The reaction P-O + H2S → P-SH + H-O of one molecule with one P-O bond in Si28B6P4O75 glass (a borophosphosilicate with Si, B and P in the atomic proportions 14:3:2) (at one 1.59 Å bond picked as typical, with the attacked P bonded to 4 O, and the leaving O to 1 P and 1 Si at an angle of 129° to the bond) was studied in r2SCAN on r2SCAN+rVV10 geometries (remark: the same calculation in r2SCAN+rVV10 missed its lab check on reaction energies; the glass is a bond-switching model), where its reaction energy (from the free gas and the empty glass, negative if favourable) equals 0.95 eV.
the reaction CH3N(CH2)CH2* → CH3N(CH)CH2* + H* on Al-terminated NiAl(100) was studied in r2SCAN+rVV10//rev-vdW-DF2 (remark: not checked against measurements), where its reaction energy (each species adsorbed separately) equals -0.01 eV.
Within HISS, N vacancy close to the GaN(0001)/Al2SiO5 interface (6.2 Å into the GaN from interface 2, the N face, (000-1), of GaN against Al2SiO5, at a site bonded to 4 Ga) (remark: one site in one model; shallow levels aren't counted) is found to have a stable charge with the Fermi level at the VBM of GaN of 3 e and a stable charge with the Fermi level at the CBM of GaN of -1 e.
a single adatom of Zr at a step of type A (square microfacet) on Ir(111) was studied in transition-state theory on r2SCAN+rVV10 (remark: this method missed its lab check on barriers; the prefactor is assumed, and may be tenfold off), where its rate per path of descending the step by exchange (25 °C) equals 0.14 s⁻¹, its rate per path of descending the step by exchange (100 °C) equals 64 s⁻¹, its rate per path of descending the step by exchange (250 °C) equals 71000 s⁻¹ and its rate per path of descending the step by exchange (400 °C) equals 3.5e+06 s⁻¹.
Within r2SCAN with semicore states, a Ga atom (bonded to 4 O at 1.80 to 1.93 Å) in amorphous Ga-Zn oxide (Ga:Zn = 5:1) (defect-free, quenched sample 7) (remark: such values missed their lab check; a learned potential made the glass) is found to have a quadrupole coupling C_Q of ⁷¹Ga of -21.1 MHz.
Within HSE06, adsorbed Cr atom (Cr_ad) on free-standing monolayer 1T-PtSe2 (remark: the same atoms are lower as another defect; not checked against measurements) is found to have a binding energy of the free neutral atom to the sheet (positive if bound) of 1.42 eV.
Within PBEsol, the band of the antisymmetric Hf-Cl stretch of Cl bonded to Hf (mixed with the skeletal bend at Ga bonded to four N; one mode per cell) at the reacting site after the step N-H* + HfCl4 → N-HfCl3* + HCl on saturated GaN(10-10) with one Ga–NH2 bond per topmost Ga and one N–H bond per topmost N (1.0 nm² cell) (remark: not checked against measurements; the product may have lower forms; less sure, as it couples to atoms that were held; rough, from few k-points) is found to have an infrared intensity (per cell, summed over both in-plane directions) of 130 km/mol.
Within HSE06, substitutional sulfur on the arsenic site adjacent to substitutional nitrogen on the arsenic site in gallium(III) arsenide (charge 0, spin 1/2, about Cs symmetry, nucleus: Ga with 4 As at 2.45 to 2.47 Å, 7.57 Å from the atom with the most spin) (remark: this charge is never the stable one; probably depends on the cell's size; rough, as it's sensitive to the k-mesh; the isotropic part lacks core polarization) is found to have an isotropic ⁶⁹Ga hyperfine coupling a of 90.3 MHz and an axial ⁶⁹Ga hyperfine coupling b (A∥ = a + 2b) of 1.89 MHz.